{"compound": "hexagonal NbMoCN(11-20) slab", "space_group": "P6_3mc", "system": "4.4 Å thick layer", "method": "PBE", "average nearest-neighbor distance [Å]": 2.069, "distance between the top and bottom atomic planes of the slab [Å]": 2.811, "minimum nearest-neighbour distance [Å]": 1.986}
{"compound": "monoclinic ZnPS3", "space_group": "C2/m", "system": "two-dimensional (2D) nanosheet, layer count 1", "method": "r²SCAN+D3(BJ)", "average nearest-neighbor distance [Å]": 2.128, "thickness t measured between outermost atomic centres [Å]": 3.197, "cell parameter a [Å]": 5.937}
{"compound": "W(1 1 0) slab", "system": "20.1 Å thick layer", "method": "PBEsol", "average nearest-neighbor distance [Å]": 2.702, "distance between the top and bottom atomic planes of the slab [Å]": 17.68, "minimum nearest-neighbour distance [Å]": 2.668}
{"compound": "trigonal CaMg2Sb2(0001) slab", "space_group": "P-3m1", "system": "7.6 Å thick layer", "method": "PBE", "average nearest-neighbor distance [Å]": 2.885, "distance between the top and bottom atomic planes of the slab [Å]": 5.091, "minimum nearest-neighbour distance [Å]": 2.771}
{"compound": "C49 HfSi2(0 0 1) slab", "system": "3.6 Å thick layer", "method": "PBEsol", "average nearest-neighbor distance [Å]": 2.493, "distance between the top and bottom atomic planes of the slab [Å]": 2.114, "minimum nearest-neighbour distance [Å]": 2.377}
{"compound": "FeB-type MnB", "space_group": "Pnma", "system": "(001) surface, 6.2 Å film", "method": "PBE", "average nearest-neighbor distance [Å]": 1.923, "distance between the top and bottom atomic planes of the slab [Å]": 4.984, "minimum nearest-neighbour distance [Å]": 1.703}
{"compound": "chalcopyrite CuGaTe2(1 1 0) slab", "system": "4.2 Å thick layer", "method": "r2SCAN", "average nearest-neighbor distance [Å]": 2.533, "distance between the top and bottom atomic planes of the slab [Å]": 2.870, "minimum nearest-neighbour distance [Å]": 2.511}
{"compound": "orthorhombic FeSb2(1 1 0) slab", "space_group": "Pnnm", "system": "8.6 Å thick layer", "method": "PBEsol", "remark": "doubtful", "average nearest-neighbor distance [Å]": 2.505, "distance between the top and bottom atomic planes of the slab [Å]": 7.697, "minimum nearest-neighbour distance [Å]": 2.493}
{"compound": "Cd3SSeTe", "space_group": "Imm2", "system": "(010) surface, 6.6 Å film", "method": "PBE", "average nearest-neighbor distance [Å]": 2.612, "distance between the top and bottom atomic planes of the slab [Å]": 5.042, "minimum nearest-neighbour distance [Å]": 2.519}
{"compound": "rhombohedral MgSnAs2(11-20) slab", "space_group": "R3m", "system": "6.4 Å thick layer", "method": "PBEsol", "average nearest-neighbor distance [Å]": 2.553, "distance between the top and bottom atomic planes of the slab [Å]": 4.961, "minimum nearest-neighbour distance [Å]": 2.495}
{"compound": "Mg2CdZnO4", "space_group": "P3m1", "system": "(11-20) surface, 8.4 Å film", "method": "PBE", "average nearest-neighbor distance [Å]": 1.977, "distance between the top and bottom atomic planes of the slab [Å]": 7.391, "minimum nearest-neighbour distance [Å]": 1.876}
{"compound": "Hf2TiCN2", "space_group": "Imm2", "system": "(010) surface, 9.0 Å film", "method": "PBE", "average nearest-neighbor distance [Å]": 2.153, "distance between the top and bottom atomic planes of the slab [Å]": 6.835, "minimum nearest-neighbour distance [Å]": 2.035}